Simulation summary

1. CsKTe [P42/mmc]: DFT-r2SCAN formation energy from the elements -1.19 eV atom⁻¹
2. TaNb₂CN₂ [Cm, monoclinic]: DFT-PBEsol bulk modulus B 328 GPa
3. LiSrP [P4/nmm, tetragonal]: GAM softest optical mode frequency at q = 0 (negative if unstable) 93.01 cm-1
4. Ag₂InBS₄ [I4̄, tetragonal]: WC V/N 19.6 Å3/atom
5. HfAgGe [P6̄m2, hexagonal]: DFT-HSE06 theoretical VBM–CBM gap 0.00 eV
6. Ca₂LaS₃ [P3̄m1, trigonal]: DFT-PBEsol D(E) averaged from about 0.2 eV below to about 0.2 eV above EF 0.271 states/eV per atom
7. LaSF [R-3m]: DFT-PBEsol (remark: without LO-TO splitting) ω_max(Γ) 371 cm-1
8. HgBe₄S₂Te₃ [R3m, rhombohedral]: HISS theoretical Eg (direct) 0.786 eV